| formula | system | functional | remark | result |
|---|---|---|---|---|
| amorphous In-Ga-Zn-O (In:Ga:Zn = 4:2:3) | O atom (bonded to 1 In, 1 Ga and 1 Zn; 3.61 Å from the defect) at an O vacancy (charge 0; the missing O was bonded to 2 In and 1 Ga; nearest metals Ga at 1.6 Å, In at 1.8 Å, In at 1.9 Å, In at 3.1 Å and Ga at 3.3 Å) | HSE06 on r2SCAN geometries | such values missed their lab check; a learned potential made the glass | oxygen-17 quadrupolar coupling C_Q 4.87 MHz |
| In-Ga-O in the amorphous phase (In:Ga at. ratio 3:1) | O atom (bonded to 3 In and 1 Ga at 1.86 to 2.30 Å), defect-free, melt-quenched sample 4 | r2SCAN with semicore states | such values missed their lab check; a learned potential made the glass | oxygen-17 quadrupolar coupling C_Q -2.30 MHz |
| In-Zn-O in the amorphous phase (In:Zn at. ratio 1:3) | O atom (bonded to 4 Zn; 2.91 Å from the defect) at interstitial H (charge -1; as a hydroxyl; nearest metals Zn at 2.2 Å, Zn at 2.3 Å, Zn at 2.4 Å, Zn at 2.6 Å and In at 2.8 Å) | HSE06 on r2SCAN geometries | such values missed their lab check; a learned potential made the glass; it may ionize in a larger cell; metals trap two of the electrons, and in HSE06 such forms are almost never as stable as charge +1 | oxygen-17 quadrupolar coupling C_Q -2.60 MHz |
| In-Zn-O in the amorphous phase (In:Zn at. ratio 1:2) | O atom (bonded to 2 In and 2 Zn; to 2 In and 1 Zn without the defect; 1.76 Å from the defect) at interstitial H (charge -1; as a hydroxyl; nearest metals Zn at 2.4 Å, In at 2.4 Å, In at 2.8 Å, Zn at 3.0 Å and In at 3.0 Å) | HSE06 on r2SCAN geometries | such values missed their lab check; a learned potential made the glass; it may ionize in a larger cell; metals trap two of the electrons, and in HSE06 such forms are almost never as stable as charge +1; the sign means little, as η is near 1 | oxygen-17 quadrupolar coupling C_Q 3.85 MHz |
| low-density amorphous structure of InGaZnO4 at 4.75 grams per cubic centimetre | O atom (bonded to 2 Ga and 1 Zn; 3.98 Å from the defect) at an O vacancy (charge 0; the missing O was bonded to 2 In, 1 Ga and 1 Zn; nearest metals Ga at 2.0 Å, Zn at 2.5 Å, In at 2.6 Å, In at 2.9 Å and Zn at 3.3 Å) | HSE06 on r2SCAN geometries | such values missed their lab check; a learned potential made the glass | oxygen-17 quadrupolar coupling C_Q 5.46 MHz |
| amorphous In-Ga-Zn-O (In:Ga:Zn = 1:1:2) | O atom (bonded to 1 Ga and 3 Zn; 2.82 Å from the defect) at an O vacancy holding one H (charge +1; as H on metal; the missing O was bonded to 2 Ga and 1 Zn; nearest metals Ga at 1.7 Å, Ga at 1.9 Å, Zn at 2.0 Å, In at 3.2 Å and Zn at 3.4 Å) | LAK on r2SCAN geometries | such values missed their lab check; a learned potential made the glass | oxygen-17 quadrupolar coupling C_Q 2.43 MHz |
| In-Zn-O in the amorphous phase (In:Zn at. ratio 1:1) | O atom (bonded to 3 In and 1 Zn; 2.59 Å from the defect) at interstitial H (charge -1; as H on metal; nearest metals Zn at 1.6 Å, In at 1.9 Å, Zn at 2.4 Å, Zn at 2.7 Å and In at 2.8 Å) | DFT (r2SCAN) | such values missed their lab check; a learned potential made the glass; usually not the lowest form at this charge | oxygen-17 quadrupolar coupling C_Q 2.27 MHz; quadrupole asymmetry parameter η 0.49 |
| amorphous In-Ga-Zn-O (In:Ga:Zn = 1:1:4) | O atom (bonded to 2 In and 1 Zn at 1.93 to 2.16 Å), defect-free, melt-quenched sample 1 | DFT (r2SCAN) | such values missed their lab check; a learned potential made the glass | oxygen-17 quadrupolar coupling C_Q 2.97 MHz; quadrupole asymmetry parameter η 0.65 |
| amorphous In-Ga-Zn oxide (In:Ga:Zn = 10:1:1) | O atom (bonded to 3 In; to 4 In without the defect; 3.95 Å from the defect) at interstitial H (charge +1; as a hydroxyl; nearest metals In at 2.6 Å, In at 2.6 Å, In at 3.0 Å, In at 3.1 Å and In at 3.2 Å) | HSE06 on r2SCAN geometries | such values missed their lab check; a learned potential made the glass; includes a lasting rearrangement of the glass | oxygen-17 quadrupolar coupling C_Q 3.24 MHz |
| amorphous In-Ga-Zn-O (In:Ga:Zn = 1:2:1) | O atom (bonded to 3 Ga; 3.13 Å from the defect) at an O vacancy (charge 0; the missing O was bonded to 2 Ga and 1 Zn; nearest metals Zn at 1.6 Å, Ga at 1.6 Å, Ga at 1.6 Å, Ga at 3.1 Å and Ga at 3.3 Å) | DFT (r2SCAN) | such values missed their lab check; a learned potential made the glass | oxygen-17 quadrupolar coupling C_Q 4.63 MHz; quadrupole asymmetry parameter η 0.17 |
| amorphous In-Ga-Zn-O (In:Ga:Zn = 1:3:6) | O atom (bonded to 1 In, 1 Ga and 1 Zn; 3.33 Å from the defect) at interstitial H (charge +1; as a hydroxyl; nearest metals Ga at 2.4 Å, Zn at 2.6 Å, Zn at 2.7 Å, Zn at 2.8 Å and Ga at 3.2 Å) | DFT (r2SCAN) | such values missed their lab check; a learned potential made the glass | oxygen-17 quadrupolar coupling C_Q 3.66 MHz; quadrupole asymmetry parameter η 0.74 |
| amorphous In-Ga-Zn oxide (In:Ga:Zn = 3:1:1) | O atom (bonded to 3 In; 3.46 Å from the defect) at an O vacancy (charge 0; the missing O was bonded to 2 In and 2 Zn; nearest metals In at 1.8 Å, Zn at 2.0 Å, Zn at 2.1 Å, In at 2.4 Å and Zn at 3.2 Å) | LAK on r2SCAN geometries | such values missed their lab check; a learned potential made the glass | oxygen-17 quadrupolar coupling C_Q 5.66 MHz |
| In-Zn-O in the amorphous phase (In:Zn at. ratio 2:1) | O atom (bonded to 3 In and 1 Zn; 3.73 Å from the defect) at interstitial H (charge +1; as a hydroxyl; nearest metals Zn at 2.7 Å, In at 2.7 Å, In at 2.9 Å, Zn at 3.0 Å and In at 3.2 Å) | DFT (r2SCAN) | such values missed their lab check; a learned potential made the glass; the sign means little, as η is near 1 | oxygen-17 quadrupolar coupling C_Q -2.30 MHz; quadrupole asymmetry parameter η 0.95 |
| amorphous In-Ga-Zn-O (In:Ga:Zn = 1:3:2) | O atom (bonded to 1 Ga and 2 Zn; 3.00 Å from the defect) at an O vacancy holding two H (charge 0; as two H on metals; the missing O was bonded to 2 In and 1 Ga; nearest metals In at 1.8 Å, Ga at 1.8 Å, In at 2.3 Å, Ga at 3.1 Å and Ga at 3.2 Å) | HSE06 on r2SCAN geometries | such values missed their lab check; a learned potential made the glass | oxygen-17 quadrupolar coupling C_Q 4.77 MHz |
| amorphous In-Ga-Zn-O (In:Ga:Zn = 4:1:1) | O atom (bonded to 2 In and 2 Zn at 2.04 to 2.26 Å), defect-free, melt-quenched sample 3 | HSE06 on r2SCAN geometries | such values missed their lab check; a learned potential made the glass | oxygen-17 quadrupolar coupling C_Q -2.42 MHz |
| amorphous In-Ga-Zn-O (In:Ga:Zn = 3:1:2) | O atom (bonded to 2 In, 1 Ga and 1 Zn at 1.92 to 2.37 Å), defect-free, melt-quenched sample 5 | LAK on r2SCAN geometries | such values missed their lab check; a learned potential made the glass | oxygen-17 quadrupolar coupling C_Q 2.27 MHz |